Simulation summary

Sn7GeO16 (Immm); hybrid DFT (HSE06); calculated band gap 2.84 eV